1. trigonal MoTeS in P-3m1: r2SCAN+rVV10 r2SCAN phonon thermal conductivity in the a direction at 300 K from Boltzmann transport theory 38.10 W/(m·K), b-axis κ_l at T = 300 K obtained by solving the BTE with the r²SCAN functional 38.10 W/(m·K), lattice thermal conductivity along the c axis at 300 K (BTE, r2SCAN) 0.89 W/(m·K), MFP below which phonons contribute 50% of κ_lat at 300 K (r²SCAN, BTE) 96.7 nm, average LTC at 300 K excluding isotope scattering, from r2SCAN Boltzmann transport calculations 28.34 W/(m·K), r2SCAN BTE 4ph share of heat-carrying phonon scattering at T = 300 K 2.6 %
2. orthorhombic Bi4Se3S3 in Pmc21: Boltzmann equation in r2SCAN+rVV10 coherence fraction κ_C/(κ_P + κ_C) at 300 K from r2SCAN BTE calculations 18.35 %, mean fractional phonon linewidth at T = 300 K from r²SCAN Boltzmann transport calculations 4.02 %, orientation-averaged phonon thermal conductivity at 300 K from r²SCAN Boltzmann transport calculations 0.99 W/(m·K)